{"formula": "Ti(N(CH3)2)2Cl adsorbed on Al-terminated γ-TiAl(110)", "xc": "rev-vdW-DF2", "net Bader charge on the adsorbate [e]": -0.79, "work function change on adsorption (one adsorbate per 1.37 nm²) [eV]": -0.50, "highest harmonic wavenumber of the adsorbate [cm-1]": 3003}
{"formula": "CCHCHC(C)CHC/Rh(211) adsorption system", "xc": "rev-vdW-DF2", "net Bader charge on the adsorbate [e]": -0.93, "work function change on adsorption (one adsorbate per 1.07 nm²) [eV]": -0.61, "highest harmonic wavenumber of the adsorbate [cm-1]": 3070}
{"formula": "Zr(NMe2)4 adsorbed on α-cristobalite SiO2(101) with 2.4 OSiMe3 and 2.4 OH per nm²", "case": "molecularly adsorbed at 0.61 per nm²", "xc": "r2SCAN+rVV10", "remark": "one of several forms of this termination", "net Bader charge on the adsorbate [e]": 0.02, "vacuum level shift on adsorption [eV]": 0.13}
{"formula": "PH adsorbed on Si-terminated tetragonal MoSi2(112)", "xc": "rev-vdW-DF2", "net Bader charge on the adsorbate [e]": -0.66, "work function change on adsorption (one adsorbate per 1.24 nm²) [eV]": 0.11, "highest harmonic wavenumber of the adsorbate [cm-1]": 2217}